Simulation summary

According to r²SCAN, Sc4Rh7Ge6 [Im-3m] has a ⟨q_Bader⟩(Sc) of 1.67 e, a ⟨q_Bader⟩(Rh) of -0.80 e and a ⟨q_Bader⟩(Ge) of -0.18 e.

According to r²SCAN, Fe2CoNi3 [Cmmm] has a ⟨q_Bader⟩(Fe) of 0.39 e, a ⟨q_Bader⟩(Co) of 0.03 e and a ⟨q_Bader⟩(Ni) of -0.27 e.